Computed values

| crystal | space group | system | method | remark | min. optical phonon freq. at Γ (imag. as negative) [cm-1] |
|---|---|---|---|---|---|
| GeSn2N4 | P21/m | - | PBEsol | - | 61.86 |
| ordered Hf0.5Ti0.5O2 | I-4m2 | - | PBE | - | -135.1 |
| GaBP2 | P3m1 | -2% uniaxial deformation along [0001] | PET-MAD-S 1.6 (machine-learned potential) | - | 131.2 |
| Sr2NbTiO6 | I4/m | - | MACE-MPA-0 (machine-learned potential) | - | -28.30 |
| Hf2Si2PI | P4mm | - | SevenNet-0 (machine-learned potential) | doubtful: it relaxed to a cell whose proportions differ from the given one's by over 8% | 56.00 |
| zinc-blende HgSe | F-43m | +2.4% biaxial strain in the (001) plane, other dimensions held | LDA | - | 120.3 |
| Fe3CoPt3Ni5 | Pmmm | - | PET-OMat-S (machine-learned potential) | - | 89.80 |
| Sc2YAlO6 | Cm | - | MACE-MPA-0 (machine-learned potential) | - | 102.6 |